H<sub>2</sub>TeO<sub>4</sub> [P2<sub>1</sub>/c, monoclinic]; r²SCAN+rVV10; field gradient Vzz (H): 3.59 ×10²¹ V/m²; field gradient's asymmetry (H): 0.11; quadrupole coupling size (H): 0.248 MHz; highest NQR line (H): 0.193 MHz; field gradient Vzz (Te): -10.9 ×10²¹ V/m²; field gradient's asymmetry (Te): 0.25